Compound; Symmetry; Method; Remark; Result
Y-Pd-Ag compound Y2PdAg; Amm2, #38; PET-OMat-S (machine-learned potential); -; "shear modulus (VRH average) 21.97 GPa; Young's modulus E in the Hill approximation 59.91 GPa; Voigt-Reuss-Hill Poisson ratio ν_VRH 0.363; longitudinal acoustic velocity (polycrystalline average) 3.865 km s⁻¹; transverse elastic wave velocity in the polycrystal 1.790 km s⁻¹; elastic-constant Debye temperature TD 208.8 K"
Pb4CdHgS4Se2; P1, #1; DFT (PBEsol); -; "shear modulus (VRH average) 18.65 GPa; Young's modulus E in the Hill approximation 48.26 GPa; maximum zone-centre vibrational frequency of the computational cell 255.3 1/cm; E_mix (ref. Pb2CdS2Se and Pb2HgS2Se, both Cm) 0.296 meV per atom; Voigt-Reuss-Hill Poisson ratio ν_VRH 0.293; longitudinal acoustic velocity (polycrystalline average) 2.887 km s⁻¹"
Sr-Au-Al compound SrAu2Al3; P6/mmm, #191; PET-OMAD-S (machine-learned potential); -; "shear modulus (VRH average) 43.14 GPa; Young's modulus E in the Hill approximation 110.5 GPa; second-order elastic constant C11 127.9 GPa; second-order elastic constant C12 45.24 GPa; second-order elastic constant C13 60.40 GPa; second-order elastic constant C33 184.7 GPa"
Cs4AuBr2Cl; P2/m, #10; PET-MAD-S 1.6 (machine-learned potential); -; "shear modulus (VRH average) 6.03 GPa; Young's modulus E in the Hill approximation 15.44 GPa; Voigt-Reuss-Hill Poisson ratio ν_VRH 0.281; longitudinal acoustic velocity (polycrystalline average) 2.194 km s⁻¹; transverse elastic wave velocity in the polycrystal 1.212 km s⁻¹; elastic-constant Debye temperature TD 111.6 K"
PtO; P42/mmc; DFT (PBEsol); -; "shear modulus (VRH average) 40.25 GPa; Young's modulus E in the Hill approximation 113.6 GPa; second-order elastic constant C11 269.6 GPa; second-order elastic constant C12 147.2 GPa; second-order elastic constant C13 198.0 GPa; second-order elastic constant C33 355.6 GPa"
NaCl-type ScP; -; DFT (r2SCAN); -; "shear modulus (VRH average) 70.43 GPa; Young's modulus E in the Hill approximation 171.8 GPa; second-order elastic constant C11 226.8 GPa; second-order elastic constant C12 40.01 GPa; second-order elastic constant C44 58.23 GPa; maximum zone-centre vibrational frequency of the computational cell 322.4 1/cm"
gallium telluride Ga2Te3; Cc, #9; DFT (PBEsol); -; "shear modulus (VRH average) 17.91 GPa; Young's modulus E in the Hill approximation 44.13 GPa; Voigt-Reuss-Hill Poisson ratio ν_VRH 0.232; longitudinal acoustic velocity (polycrystalline average) 3.010 km s⁻¹; transverse elastic wave velocity in the polycrystal 1.779 km s⁻¹"
ordered Mg0.25Hg0.75Se; P-43m, #215; DFT (PBEsol); -; "shear modulus (VRH average) 13.99 GPa; Young's modulus E in the Hill approximation 38.38 GPa; second-order elastic constant C11 60.10 GPa; second-order elastic constant C12 44.81 GPa; second-order elastic constant C44 20.95 GPa; Voigt-Reuss-Hill Poisson ratio ν_VRH 0.372"
K2Sb2SSe3; P1, #1; PET-OMAD-S (machine-learned potential); -; "shear modulus (VRH average) 7.68 GPa; Young's modulus E in the Hill approximation 19.84 GPa; Voigt-Reuss-Hill Poisson ratio ν_VRH 0.291; longitudinal acoustic velocity (polycrystalline average) 2.576 km s⁻¹; transverse elastic wave velocity in the polycrystal 1.398 km s⁻¹; elastic-constant Debye temperature TD 147.5 K"
cadmium zinc selenide Cd6ZnSe7; R3m, #160; Stillinger-Weber (force field); -; "shear modulus (VRH average) 30.54 GPa; Young's modulus E in the Hill approximation 77.38 GPa; second-order elastic constant C11 102.2 GPa; second-order elastic constant C12 36.00 GPa; second-order elastic constant C13 31.00 GPa; second-order elastic constant C33 98.54 GPa"
HfZr3Pt8; Immm; PET-OMAD-S (machine-learned potential); -; "shear modulus (VRH average) 52.47 GPa; Young's modulus E in the Hill approximation 144.3 GPa; Voigt-Reuss-Hill Poisson ratio ν_VRH 0.375; longitudinal acoustic velocity (polycrystalline average) 4.004 km s⁻¹; transverse elastic wave velocity in the polycrystal 1.789 km s⁻¹; elastic-constant Debye temperature TD 233.7 K"
Sr-Mg-Zn compound SrMg2Zn2; C2/m, #12; MACE-MPA-0 (machine-learned potential); -; "shear modulus (VRH average) 17.36 GPa; Young's modulus E in the Hill approximation 43.98 GPa; Voigt-Reuss-Hill Poisson ratio ν_VRH 0.267; longitudinal acoustic velocity (polycrystalline average) 3.954 km s⁻¹; transverse elastic wave velocity in the polycrystal 2.230 km s⁻¹; elastic-constant Debye temperature TD 251.2 K"
Hg4CdSSe4; Imm2, #44; PET-OMAD-S (machine-learned potential); -; "shear modulus (VRH average) 13.98 GPa; Young's modulus E in the Hill approximation 38.45 GPa; Voigt-Reuss-Hill Poisson ratio ν_VRH 0.375; longitudinal acoustic velocity (polycrystalline average) 3.051 km s⁻¹; transverse elastic wave velocity in the polycrystal 1.365 km s⁻¹; elastic-constant Debye temperature TD 151.1 K"
potassium lead bromide K2PbBr4; C2/m, #12; PET-MAD-S 1.6 (machine-learned potential); -; "shear modulus (VRH average) 7.90 GPa; Young's modulus E in the Hill approximation 20.17 GPa; Voigt-Reuss-Hill Poisson ratio ν_VRH 0.276; longitudinal acoustic velocity (polycrystalline average) 2.545 km s⁻¹; transverse elastic wave velocity in the polycrystal 1.415 km s⁻¹; elastic-constant Debye temperature TD 141.6 K"
MgCdIn4O8; F-43m; DFT (PBEsol); -; "shear modulus (VRH average) 51.08 GPa; Young's modulus E in the Hill approximation 136.7 GPa; second-order elastic constant C11 188.6 GPa; second-order elastic constant C12 116.4 GPa; second-order elastic constant C44 64.45 GPa"
cesium lithium selenide CsLiSe; P-6m2, #187; PBEsol+D3(BJ); -; "shear modulus (VRH average) 16.14 GPa; Young's modulus E in the Hill approximation 40.18 GPa; second-order elastic constant C11 49.95 GPa; second-order elastic constant C12 19.14 GPa; second-order elastic constant C13 12.57 GPa"
Al6P5Sb; P3m1; GFN1-xTB (tight binding); -; "shear modulus (VRH average) 20.83 GPa; Young's modulus E in the Hill approximation 56.88 GPa; second-order elastic constant C11 100.8 GPa; second-order elastic constant C12 70.21 GPa; second-order elastic constant C13 37.70 GPa; second-order elastic constant C33 142.9 GPa"
cadmium manganese selenide Cd2MnSe3; P63mc, #186; DFT (PBEsol); not the ground state; "shear modulus (VRH average) 14.02 GPa; Young's modulus E in the Hill approximation 38.66 GPa; second-order elastic constant C11 73.42 GPa; second-order elastic constant C12 46.78 GPa; second-order elastic constant C13 39.18 GPa; second-order elastic constant C33 80.39 GPa"
sulvanite-type Cu3VTe4; P-43m; DFT (PBEsol); -; "shear modulus (VRH average) 20.39 GPa; Young's modulus E in the Hill approximation 51.36 GPa; second-order elastic constant C11 63.72 GPa; second-order elastic constant C12 21.60 GPa; second-order elastic constant C44 19.95 GPa"
sodium barium sulfide Na2BaS2; I4/mmm, #139; PET-OMat-S (machine-learned potential); -; "shear modulus (VRH average) 10.67 GPa; Young's modulus E in the Hill approximation 29.08 GPa; second-order elastic constant C11 76.44 GPa; second-order elastic constant C12 9.42 GPa; second-order elastic constant C13 18.12 GPa; second-order elastic constant C33 75.21 GPa"
NiAgCu2; I-4m2; MACE-MPA-0 (machine-learned potential); -; "shear modulus (VRH average) 43.51 GPa; Young's modulus E in the Hill approximation 117.6 GPa; second-order elastic constant C11 155.9 GPa; second-order elastic constant C12 122.9 GPa; second-order elastic constant C13 113.8 GPa; second-order elastic constant C33 170.4 GPa"
In4Te2SeS; R3m, #160; PET-MAD-S 1.6+D3(BJ) (machine-learned potential); -; "shear modulus (VRH average) 15.67 GPa; Young's modulus E in the Hill approximation 39.63 GPa; second-order elastic constant C11 63.28 GPa; second-order elastic constant C12 20.51 GPa; second-order elastic constant C13 13.98 GPa; second-order elastic constant C33 38.45 GPa"
strontium hafnium telluride Sr2HfTe4; Pbam, #55; SevenNet-l3i5+D3(BJ) (machine-learned potential); -; "shear modulus (VRH average) 15.37 GPa; Young's modulus E in the Hill approximation 40.58 GPa; Voigt-Reuss-Hill Poisson ratio ν_VRH 0.320; longitudinal acoustic velocity (polycrystalline average) 3.089 km s⁻¹; transverse elastic wave velocity in the polycrystal 1.589 km s⁻¹; elastic-constant Debye temperature TD 164.1 K"
Cd4MgS4Te; I-4m2; DFT (PBEsol); -; "shear modulus (VRH average) 16.26 GPa; Young's modulus E in the Hill approximation 44.42 GPa; second-order elastic constant C11 85.69 GPa; second-order elastic constant C12 35.52 GPa; second-order elastic constant C13 48.86 GPa"